Calculated properties

compound & symmetry & system & functional & result \\
\hline
(101) In2Ti6N surface & P4/mmm & 2 Ti termination above TiIn and, on the other side, TiIn termination above Ti2N & DFT (r2SCAN) & mean surface energy 1.96 J/m²; mean tensile surface stress averaged over directions 1.3 N/m \\
TiNiIrPt & Pmmm & (001) surface, ending in NiPt over TiIr and, on the other side, ending in TiIr over NiPt & DFT (r2SCAN) & mean surface energy 2.79 J/m²; mean tensile surface stress averaged over directions 2.1 N/m \\
(001) AlY2Ge3 surface & Pnma & Y termination above Al and, on the other side, Ge termination above Ge and Y & DFT (r2SCAN) & mean surface energy 0.97 J/m²; mean tensile surface stress averaged over directions 2.0 N/m \\
eta-Cu2In & P63/mmc & (21-30) surface, ending in CuIn over CuIn and, on the other side, ending in 2 Cu over CuIn & DFT (r2SCAN) & mean surface energy 0.85 J/m²; mean tensile surface stress averaged over directions 2.1 N/m \\
(110) TiAg3Se4 surface & P-43m & 2 Ag termination above Se and, on the other side, Se termination above AgTiSe2 & r2SCAN+rVV10 & mean surface energy 0.59 J/m²; mean tensile surface stress averaged over directions 0.2 N/m \\
(0001) VNb4S8 surface & P63/mmc & V termination above 4 S and, on the other side, 4 S termination above 4 Nb & DFT (r2SCAN) & mean surface energy 0.79 J/m²; mean tensile surface stress averaged over directions -0.2 N/m \\
(010) C12H8AgN2O4 surface & P21/c & H (out of CH) termination above N, a half-occupied layer of C, O (out of CO), H, a half-occupied layer of C, C (out of CO), a half-occupied layer of C, C, C (out of CH) and H & r2SCAN+rVV10 & mean surface energy 0.43 J/m²; empty surface states below conduction bottom 0.53 eV; mean tensile surface stress averaged over directions 0.1 N/m \\
(10-11) IrSrTeO6 surface & P312 & O termination above O and Te and, on the other side, 2 O termination above Ir & DFT (r2SCAN) & mean surface energy 0.90 J/m²; mean tensile surface stress averaged over directions 0.9 N/m \\
(100) L12 SnPd3 surface & - & PdSn termination above 2 Pd and, on the other side, 2 Pd termination above PdSn & DFT (r2SCAN) & mean surface energy 1.63 J/m²; mean tensile surface stress averaged over directions 1.3 N/m \\
(001) Co2CaGeSi surface & I4mm & a half-occupied layer of Ca termination above Si and, on the other side, a half-occupied layer of Ca termination above Ge & DFT (r2SCAN) & mean surface energy 1.32 J/m²; mean tensile surface stress averaged over directions 0.7 N/m \\
(110) Mn4Nb5P4 surface & I4/m & Mn termination above Mn and, on the other side, NbMnP termination above P & DFT (r2SCAN) & mean surface energy 1.90 J/m²; mean tensile surface stress averaged over directions 1.1 N/m \\
(11-20) In7Se10 surface & R32 & 2 Se termination above 2 In and, on the other side, Se termination above 2 Se & r2SCAN+rVV10 & mean surface energy 0.34 J/m²; filled surface states above valence top 0.23 eV; mean tensile surface stress averaged over directions -0.1 N/m \\
(10-11) Pd5Mn surface & P-62m & Pd termination above Pd, Pd, Pd and Pd and, on the other side, Mn termination above Pd & DFT (r2SCAN) & mean surface energy 1.80 J/m²; mean tensile surface stress averaged over directions 1.4 N/m \\
(001) IrRh4Y5 surface & P4/mmm & Y termination above Ir and, on the other side, Rh termination above Y, Rh, Y, Rh, Y and Rh & DFT (r2SCAN) & mean surface energy 1.88 J/m²; mean tensile surface stress averaged over directions -0.7 N/m \\
(111) Al16Rh7Hf6 surface & Fm-3m & 3 Al termination above Rh4Al2 and, on the other side, 3 Hf termination above 3 Al & DFT (r2SCAN) & mean surface energy 1.92 J/m²; mean tensile surface stress averaged over directions 1.2 N/m \\
(001) Au3PdLa2Ge4 surface & P4mm & La termination above Au and, on the other side, Ge termination above 2 Au & DFT (r2SCAN) & mean surface energy 1.29 J/m²; mean tensile surface stress averaged over directions 0.7 N/m \\